First-principles data

compound, case, functional, remark, result
"MFM capacitor at V = 0 (film: Pca21 Hf0.5Zr0.5O2 (001), both electrodes: TiN (111) with Ti termination)", "8 cation planes thick, ordered alloy, rock-salt TiN strained to fit the film, abrupt single-domain model, polarization counted from cubic fluorite, polarized from bottom to top, with one O vacancy in the outermost layer at the bottom interface, one per 79 Å², neutral cell", r2SCAN+rVV10, not checked against measurements; the film became distorted at an interface, post-relaxation distance from the vacant lattice site to the closest Zr 1.97 Å; post-relaxation distance from the vacant lattice site to the closest Ti 2.03 Å; post-relaxation distance from the vacant lattice site to the closest O 2.58 Å; post-relaxation distance from the vacant lattice site to the closest N 2.74 Å
a shorted capacitor of polar (Pca21) Hf0.5Zr0.5O2 (111) between Ru(0001) electrodes, "6 cation planes thick, ordered alloy, hcp Ru strained to fit the film, abrupt single-domain model, polarization counted from cubic fluorite, polarized from bottom to top, with one O vacancy in the outermost layer at the bottom interface, one per 45 Å², neutral cell", r2SCAN+rVV10, not checked against measurements, post-relaxation distance from the vacant lattice site to the closest Zr 2.08 Å; post-relaxation distance from the vacant lattice site to the closest Ru 1.79 Å; post-relaxation distance from the vacant lattice site to the closest O 2.20 Å; post-relaxation distance from the vacant lattice site to the closest Hf 2.04 Å